## cubic Ag3AsO4 (silver arsenate) (space group P-43n, No. 218), valence-band holes
HSE06 + SOC results
thermoelectric power at 300 K and a carrier density of 1e+18 cm⁻³: 661 μV K⁻¹
thermoelectric power at 300 K and a carrier density of 1e+19 cm⁻³: 463 μV K⁻¹
thermoelectric power at 300 K and a carrier density of 1e+20 cm⁻³: 270 μV K⁻¹
thermoelectric power at 300 K and a carrier density of 1e+21 cm⁻³: 106 μV K⁻¹

## orthorhombic Ba2SrSnS4 (space group Imma, No. 74), free carriers (electrons)
r²SCAN + SOC results
thermoelectric power at 300 K and a carrier density of 1e+18 cm⁻³: -407 μV K⁻¹
thermoelectric power at 300 K and a carrier density of 1e+19 cm⁻³: -218 μV K⁻¹
thermoelectric power at 300 K and a carrier density of 1e+20 cm⁻³: -95 μV K⁻¹
thermoelectric power at 300 K and a carrier density of 1e+21 cm⁻³: -43 μV K⁻¹

## orthorhombic SrZnHf2N4 (space group Cmcm, No. 63), valence-band holes
r²SCAN + SOC results
remark: The undoped crystal's own electrons and holes change the coefficient by 10 μV/K or more up to 10¹⁸ per cm³ at 900 K, and the second set's often at heavier doping and lower temperature too. Those values hang on the gap, and on giving electrons and holes the same relaxation time. r2SCAN usually makes a gap too narrow. HSE06 gives these bands a gap of 1.57 eV
thermoelectric power at 300 K and a carrier density of 1e+18 cm⁻³: 480 μV K⁻¹
thermoelectric power at 300 K and a carrier density of 1e+19 cm⁻³: 293 μV K⁻¹
thermoelectric power at 300 K and a carrier density of 1e+20 cm⁻³: 175 μV K⁻¹
thermoelectric power at 300 K and a carrier density of 1e+21 cm⁻³: 95 μV K⁻¹

## Cu2WO4 (space group P-1), holes
r²SCAN + SOC results
remark: The undoped crystal's own electrons and holes change the coefficient by 10 μV/K or more up to 10¹⁹ per cm³ at 900 K, and the second set's often at heavier doping and lower temperature too. Those values, of which some even have their sign reversed, hang on the gap, and on giving electrons and holes the same relaxation time. r2SCAN usually makes a gap too narrow. HSE06 gives these bands a gap of 2.29 eV; The holes are so heavy that they may hop rather than move in bands, which the calculation assumes
thermoelectric power at 300 K and a carrier density of 1e+18 cm⁻³: 724 μV K⁻¹
thermoelectric power at 300 K and a carrier density of 1e+19 cm⁻³: 526 μV K⁻¹
thermoelectric power at 300 K and a carrier density of 1e+20 cm⁻³: 328 μV K⁻¹
thermoelectric power at 300 K and a carrier density of 1e+21 cm⁻³: 130 μV K⁻¹

## cubic ZnHfF6 (space group Fm-3m, No. 225), free carriers (electrons)
HSE06 + SOC results
thermoelectric power at 300 K and a carrier density of 1e+18 cm⁻³: -424 μV K⁻¹
thermoelectric power at 300 K and a carrier density of 1e+19 cm⁻³: -232 μV K⁻¹
thermoelectric power at 300 K and a carrier density of 1e+20 cm⁻³: -77 μV K⁻¹

## trigonal SrAg2S2 (space group P-3m1, No. 164), valence-band holes
HSE06 + SOC results
thermoelectric power at 300 K and a carrier density of 1e+18 cm⁻³: 591 μV K⁻¹
thermoelectric power at 300 K and a carrier density of 1e+19 cm⁻³: 396 μV K⁻¹
thermoelectric power at 300 K and a carrier density of 1e+20 cm⁻³: 221 μV K⁻¹
thermoelectric power at 300 K and a carrier density of 1e+21 cm⁻³: 83 μV K⁻¹

## Sr2SiSe2S2 (space group P21/m), holes
r²SCAN + SOC results
thermoelectric power at 300 K and a carrier density of 1e+18 cm⁻³: 481 μV K⁻¹
thermoelectric power at 300 K and a carrier density of 1e+19 cm⁻³: 287 μV K⁻¹
thermoelectric power at 300 K and a carrier density of 1e+20 cm⁻³: 122 μV K⁻¹
thermoelectric power at 300 K and a carrier density of 1e+21 cm⁻³: 35 μV K⁻¹

## orthorhombic Ca3(BH4)3(BO3) (calcium borohydride borate) (space group Cmc21, No. 36), valence-band holes
r²SCAN + SOC results
thermoelectric power at 300 K and a carrier density of 1e+18 cm⁻³: 633 μV K⁻¹
thermoelectric power at 300 K and a carrier density of 1e+19 cm⁻³: 435 μV K⁻¹
thermoelectric power at 300 K and a carrier density of 1e+20 cm⁻³: 242 μV K⁻¹
thermoelectric power at 300 K and a carrier density of 1e+21 cm⁻³: 83 μV K⁻¹

## monoclinic AgHg2InS4 (space group Cm, No. 8), valence-band holes
HSE06 + SOC results
thermoelectric power at 300 K and a carrier density of 1e+18 cm⁻³: 492 μV K⁻¹
thermoelectric power at 300 K and a carrier density of 1e+19 cm⁻³: 298 μV K⁻¹
thermoelectric power at 300 K and a carrier density of 1e+20 cm⁻³: 134 μV K⁻¹
thermoelectric power at 300 K and a carrier density of 1e+21 cm⁻³: 49 μV K⁻¹

## orthorhombic ZnCrO4 (zinc chromate) (space group Cmcm, No. 63), valence-band holes
r²SCAN + SOC results
thermoelectric power at 300 K and a carrier density of 1e+18 cm⁻³: 546 μV K⁻¹
thermoelectric power at 300 K and a carrier density of 1e+19 cm⁻³: 350 μV K⁻¹
thermoelectric power at 300 K and a carrier density of 1e+20 cm⁻³: 170 μV K⁻¹
thermoelectric power at 300 K and a carrier density of 1e+21 cm⁻³: 83 μV K⁻¹

## orthorhombic ordered GeSe0.75S0.25 (space group Pmn21, No. 31), free carriers (electrons)
r²SCAN + SOC results
remark: The undoped crystal's own electrons and holes change the coefficient by 10 μV/K or more up to 10¹⁸ per cm³ at 900 K, and the second set's often at heavier doping and lower temperature too. Those values hang on the gap, and on giving electrons and holes the same relaxation time. r2SCAN usually makes a gap too narrow. HSE06 gives these bands a gap of 1.11 eV
thermoelectric power at 300 K and a carrier density of 1e+18 cm⁻³: -492 μV K⁻¹
thermoelectric power at 300 K and a carrier density of 1e+19 cm⁻³: -301 μV K⁻¹
thermoelectric power at 300 K and a carrier density of 1e+20 cm⁻³: -151 μV K⁻¹
thermoelectric power at 300 K and a carrier density of 1e+21 cm⁻³: -60 μV K⁻¹

## zinc-blende CdSe (space group F-43m), electrons
r²SCAN + SOC results
thermoelectric power at 300 K and a carrier density of 1e+18 cm⁻³: -203 μV K⁻¹
thermoelectric power at 300 K and a carrier density of 1e+19 cm⁻³: -67 μV K⁻¹